Calculated properties

HSE predicts that a Ni atom occupying a W lattice site ($\mathrm{Ni_{W}}$) in tungsten molybdenum selenide (WMoSe$_4$) (Cmm2, orthorhombic) has a (1-/2-) CTL above the VBM of 1.23 eV, a (1-/2-) CTL below the CBM of 0.27 eV, a (2-/3-) CTL above the VBM of 1.37 eV and a (2-/3-) CTL below the CBM of 0.13 eV.

HSE predicts that a randomly mixed alloy of Zr$_{0.25}$Hf$_{0.75}$O$_2$ (P2$_1$/c, monoclinic) has a calculated E$_{gap}$ of 5.49 eV.

r²SCAN gives the (100) surface of Y(SO4)(OH) (P21/c) (ending in OH over O and O, from the bulk band edges) a VBM depth below vacuum of 7.87 eV.

r2SCAN+rVV10 gives S and Si on each other's sites in SiS (Cmc21) (charge: 0) a site-exchange energy for two neighboring atoms of 3.26 eV.

r2SCAN with HSE06 band edges predicts that In on Cd's site in Cd3BeS4 (P-43m) (in the growth that favours it most) (remark: further charges may be stable) has a formation energy for E$_F$ in the middle of the band gap of -0.43 eV.

r2SCAN+rVV10 with HSE06 band edges predicts that a native Br interstitial ($\mathrm{Br_{i}}$) in ZrNBr (R-3m, rhombohedral) has a ZPL position for hole capture by a center of charge -1 of 1.47 eV, a reorganization energy for hole capture by the q = -1 defect of 0.38 eV, an average phonon energy for hole capture in charge state -1 of 21 meV, a lower bound to the Huang-Rhys S factor for hole capture at a centre in charge state -1 of 17.8, a classical nonradiative hole-trapping barrier (defect charge -1 before capture) of 0.78 eV and an emission maximum assuming radiative hole capture by a center of charge -1 of 1.09 eV.

r2SCAN+rVV10 gives AuAsS (Pca2$_1$, orthorhombic) a calculated E$_{gap}$ of 0.52 eV.

r²SCAN gives a neutral F vacancy ($\mathrm{V_{F}}$) in BaCu(CO$_3$)F$_2$ (Pbcm, orthorhombic) (F-rich) an unrelaxed E$_{form}$ of 4.47 eV and a change in total magnetization of -1 μ_B.

r2SCAN with HSE06 band edges gives a native F interstitial ($\mathrm{F_{i}}$) in tetragonal YOF (in the growth environment that most promotes this defect) (remark: further charges may be stable) a formation energy E$_f$ of the defect with charge +1 for a Fermi level at the top of the valence band of 3.13 eV and a formation energy E$_f$ of the defect with charge -1 for a Fermi level at the top of the valence band of 3.50 eV.

r²SCAN predicts that a (001) slab of Ni$_4$GeSi$_3$ (Pm, monoclinic) (Si termination above Ni, Ni, Si and Si) has a vacuum work function of 4.51 eV.

r2SCAN+U+rVV10 gives lead manganese bromide (Pb$_2$MnBr$_6$) (C2/m, monoclinic) an exfoliation energy of 14.8 meV/Å², an exfoliation energy per atom of 78 meV/atom and an exfoliation energy without layer relaxation of 23.5 meV/Å².

r2SCAN+rVV10 with HSE06 band edges predicts that a Br atom occupying a Se lattice site ($\mathrm{Br_{Se}}$) in strontium aluminum selenide (SrAl$_2$Se$_4$) (Cccm, orthorhombic) (crystallographic site 8l, frac. coords. 0.24 0.92 0, growth regime where the defect forms most easily) (remark: further charges may be stable) has a formation energy for E$_F$ in the middle of the band gap of 0.89 eV.

r2SCAN+rVV10 gives TiSeS (P3m1, trigonal) a calculated bandgap in the monolayer limit of 0.00 eV.

HSE gives a Ga atom occupying an In lattice site ($\mathrm{Ga_{In}}$) in bixbyite In$_2$O$_3$ a (1+/0) CTL above the VBM of 0.24 eV and a (1+/0) CTL below the CBM of 2.36 eV.

r²SCAN predicts that a (100) slab of calcium iridium germanide (Ca$_3$Ir$_4$Ge$_4$) (I-43m, cubic) (half a layer of Ca termination above 2 Ir) has an averaged surface energy E$_{surf}$ of 1.38 J/m2 and a mean tensile surface stress τ (in-plane average) of 0.3 N/m.

r²SCAN gives electron self-trapping in cadmium zinc oxide (CdZn$_3$O$_4$) (Pmn2$_1$, orthorhombic) (remark: no self-trapped carrier was found) a trapping energy of 0.00 eV.

HSE predicts that the (110) surface of Cu2ZnSiSe3S (Cm) (ending in half a plane of Zn over Se, from the bulk band edges) has an E$_{vac}$ − E$_{CBM}$ of 3.76 eV.

r²SCAN gives a randomly mixed alloy of Cu$_2$Zn$_{0.333}$Mg$_{0.667}$SiSe$_4$ (Pmn2$_1$, orthorhombic) an E$_{mix}$ of 1.2 meV/atom, a ΔH$_{mix}$/[x(1 − x)] of 0.042 eV per shared site, a density of 4.87 g/cm3 and a V/V$_{Vegard}$ − 1 of 0.0 %.

r²SCAN gives the Zr–vacancy complex ($\mathrm{Zr_{Sc}}$–$\mathrm{V_{Sc}}$) in bixbyite Sc$_2$O$_3$ a metastable (0/1-) CTL above the VBM of 0.65 eV and a metastable (1-/2-) CTL above the VBM of 0.60 eV.

r2SCAN with HSE06 band edges gives a F atom occupying an O lattice site ($\mathrm{F_{O}}$) in magnesium cadmium oxide (Mg$_5$CdO$_6$) (C2/m, monoclinic) (lattice site 8j, frac. coords. 0.24 0.18 0.24, grown under conditions where the defect forms most readily) (remark: further charges may be stable) a formation energy E$_f$ of the defect with charge +1 for a Fermi level at the top of the valence band of -1.78 eV and a formation energy E$_f$ of the defect with charge -1 for a Fermi level at the top of the valence band of 7.93 eV.

PBE0 gives a P atom occupying a Si lattice site ($\mathrm{P_{Si}}$) in β-Si$_3$N$_4$ (P6$_3$/m, hexagonal) a metastable (1-/2-) CTL above the VBM of 5.67 eV.

r²SCAN gives a (10-10) slab of V$_{10}$Si$_6$C (P-31m, trigonal) (2 Si termination above 2 V) a specific surface energy of 2.54 J/m2.

PBE0 predicts that the Mg–Cu complex ($\mathrm{Mg_{Si}}$–$\mathrm{Cu_{i}}$) in low quartz (SiO$_2$) (remark: the host may rearrange around Mg_Si–Cu_i(-3); Mg_Si–Cu_i(-3) may not be converged; Mg_Si–Cu_i can rearrange into a lower defect) has a (1-/3-) CTL above the VBM of 7.94 eV.

HSE predicts that a (210) slab of cubic perovskite RbNiF$_3$ (0.5 F (out of NiF$_2$) termination above RbF$_{0.5}$ (out of RbF) and NiF$_2$, from the bulk band edges) has a VBM depth below vacuum of 7.60 eV.

HSE gives Al on Si's site next to N on C's site in 4H-SiC (P63mc) (remark: shallow levels aren't counted) an only thermodynamically stable charge state of 0 e.

r2SCAN with HSE06 band edges gives a N atom occupying a Se lattice site ($\mathrm{N_{Se}}$) in SrCu$_2$GeSe$_4$ (Ama2, orthorhombic) (site multiplicity 4, Wyckoff letter b, coordinates 0.25, 0.05, 0.25) (remark: further charges may be stable) a (0/1-) CTL above the VBM of 0.34 eV and a (0/1-) CTL below the CBM of 1.36 eV.

r²SCAN predicts that the La–La complex ($\mathrm{La_{Hf}}$–$\mathrm{La_{Zr}}$) in hafnium zirconium oxide (HfZrO$_4$) (Pc, monoclinic) (ordered alloy) has a binding energy of the complex ($\mathrm{La_{Hf}}^{0}$ + $\mathrm{La_{Zr}}^{0}$ → ($\mathrm{La_{Hf}}$-$\mathrm{La_{Zr}}$)$^{0}$, energy cost of separating the pair) of 0.33 eV and a binding energy of the complex ($\mathrm{La_{Hf}}^{1-}$ + $\mathrm{La_{Zr}}^{1-}$ → ($\mathrm{La_{Hf}}$-$\mathrm{La_{Zr}}$)$^{2-}$, energy cost of separating the pair) of -0.06 eV.

HSE gives the P–P complex ($\mathrm{P_{Te}}$–$\mathrm{P_{Te}}$) in cadmium telluride (CdTe) a metastable (1-/2-) CTL above the VBM of 0.38 eV and a metastable (1-/2-) CTL below the CBM of 1.14 eV.

r²SCAN gives an isolated Au impurity in η-Mn$_3$N$_2$ (remark: it replaces Mn) an enthalpy of solution at saturation of 2.16 eV and a volume change ΔV of 5.3 Å³ per solute atom.

r²SCAN gives a (11-1) slab of bismuth ruthenium oxide (BiRuO$_4$) (C2/c, monoclinic) (O termination above half a layer of Bi and O) a specific surface energy of 0.79 J/m2.

r²SCAN predicts that an isolated In impurity in Hf$_2$Ga$_3$ intermetallic (Fdd2, orthorhombic) (remark: it replaces Ga) has an enthalpy of solution at saturation of 0.51 eV and a volume change ΔV of 7.2 Å³ per solute atom.

r²SCAN predicts that the (10-10) surface of BaSrGa2Si2 (P-3m1) (ending in Ga (out of GaSi) over Si (out of GaSi) and BaSr) has a specific surface energy of 0.87 J/m2.